| Crystal | Symmetry | System | Method | Remark | Result |
|---|---|---|---|---|---|
| AgCrO2 | C2/m | - | PBE+U | - | largest on-site spin moment 2.811 μ_B |
| MgMnSeTe | Pm | under uniaxial strain of +1% in the [001] direction | DFT-PBEsol | - | largest on-site spin moment 4.173 μ_B; E<sub>strained</sub> − E<sub>unstrained</sub> 0.527 meV/atom; uniaxial stress σ (positive in tension) 0.796 GPa |
| Ba<sub>3</sub>Ru<sub>2</sub>O<sub>7</sub> | I4/mmm | - | DFT (LDA) | doubtful | largest on-site spin moment 0.071 μ_B |
| CuFe<sub>2</sub>F<sub>6</sub> | P4<sub>2</sub>/mnm | - | DFT-r2SCAN | - | largest on-site spin moment 3.820 μ_B |
| Cu2Cr6B4O17 | Cm | - | DFT-r2SCAN | - | largest on-site spin moment 2.870 μ_B |
| Na4RuO4 | I4/m | - | DFT-PBE | - | largest on-site spin moment 1.286 μ_B |
| Cs2InTiH6 | Fm-3m | - | DFT-HSE06 | - | largest on-site spin moment 0.873 μ_B |
| SrMgCoF<sub>6</sub> | P-31c | - | DFT-r2SCAN | - | largest on-site spin moment 2.770 μ_B |